Calculated properties

| formula | symmetry | system | method | unit-cell parameter a [Å] | length of lattice vector b [Å] | lattice parameter c [Å] | volumetric mass density [g/cm^3] | average nearest-neighbor distance [Å] | distance from oxygen to the closest atom in its first coordination shell [Å] |
|---|---|---|---|---|---|---|---|---|---|
| GaVO4 | Pmc21 | -3% biaxial strain in the (001) plane | DFT-PBE | 2.797 | 4.746 | 10.05 | 4.596 | 1.870 | 1.803 |